Within r²SCAN+rVV10, C8H16LiNO in P-1 is found to have a field gradient Vzz (Li) of -0.148 ×10²¹ V/m², a field gradient's asymmetry (Li) of 0.59, a quadrupole coupling size (Li) of 0.143 MHz, a highest NQR line (Li) of 0.076 MHz, a field gradient Vzz (O) of -18.4 ×10²¹ V/m² and a field gradient's asymmetry (O) of 0.87.
Within r²SCAN+rVV10, monoclinic Cs4F3O2 in C2/c is found to have an energy of formation of -2.23 eV per atom.